Zr₂HfN₃ (P2/m) by WC -> formation energy -2.17 eV/atom